Calculated properties

1. the gas-phase reaction Al(CH3CH(CH2)CH3)2(acac) → Al(CH3CH(CH2)CH3)(acac)(CH3) + CH3CHCH2, acac: acetylacetonate: RPBE//PBE0-D3(BJ) (remark: not checked against measurements) enthalpy change for the reaction at 298 K 32.8 kJ mol⁻¹
2. gas-phase ligand-exchange reaction IrF₆ + SiCl₄ → IrClF₅ + SiCl₃F: ωB97M-V//ωB97X-D3(BJ) (remark: not checked against measurements; strong spin-orbit coupling is left out) molar reaction enthalpy ΔrH at T = 298 K -81.5 kJ mol⁻¹, reaction Gibbs energy ΔrG at 100 °C and 1 bar -91.6 kJ mol⁻¹, reaction Gibbs energy ΔrG at 200 °C and 1 bar -94.4 kJ mol⁻¹, reaction Gibbs energy ΔrG at 300 °C and 1 bar -97.1 kJ mol⁻¹, reaction Gibbs energy ΔrG at 400 °C and 1 bar -99.8 kJ mol⁻¹
3. gas-phase reaction Si(CH3)3(N(C(CH3)(NCH(CH3)2))(CH(CH3)2)) → Si(CH3)3(N(C(CH3)(N))(CH(CH3)2)) + CH3CHCH3: r2SCAN-D4//PBE0-D3(BJ) (remark: not checked against measurements) enthalpy change for the reaction at 298 K 278.2 kJ mol⁻¹
4. gas-phase abstraction Cu(iPr-amd) + OH → Cu(CH3CH(CH2)NC(CH3)NCH(CH3)CH3) + H2O, iPr-amd: N,N'-diisopropylacetamidinate: PW6B95-D3(BJ)//ωB97X-D3(BJ) (remark: the same calculation in ωB97M-V missed its lab check on transition metals' reaction enthalpies) molar reaction enthalpy ΔrH at T = 298 K -101.6 kJ mol⁻¹
5. gas-phase oxygen atom transfer reaction Co(CO)₃ + N₂O → CoO(CO)₃ + N₂: CCSD(T)//ωB97X-D3(BJ) (remark: the same calculation in ωB97M-V missed its lab check on transition metals' reaction enthalpies; a large T1 diagnostic) molar reaction enthalpy ΔrH at T = 298 K -172.6 kJ mol⁻¹
6. gas-phase abstraction pathway from MoO₂Cl₂ + SiCl₃ to MoO₂Cl + SiCl₄: CCSD(T)//ωB97X-D3(BJ) (remark: the same calculation in ωB97M-V missed its lab check on transition metals' reaction enthalpies) molar reaction enthalpy ΔrH at T = 298 K -49.1 kJ mol⁻¹
7. insertion reaction MoF₅ + SiH₂ → Mo(SiH₂F)F₄ in the gas phase: PBE0-D3(BJ)//ωB97X-D3(BJ) (remark: the same calculation in ωB97M-V missed its lab check on transition metals' reaction enthalpies) molar reaction enthalpy ΔrH at T = 298 K -291.7 kJ mol⁻¹
8. gas-phase reaction Si(NMe2)3(NEt2) → SiH(NMe2)3 + EtN=CHMe: ωB97M(2)//PBE0-D3(BJ) (remark: not checked against measurements) ΔH(298 K) of reaction 142.4 kJ mol⁻¹